Simulation summary

Formula; Space group; Case; Method; Nearest H–Ta separation [Å]; H offset from the closest perfect-lattice C position (a vacancy) [Å]
Ta2C; P-3m1; H trapped at a vacancy of C, H next to 6 Ta; r2SCAN meta-GGA; 2.22; 0.00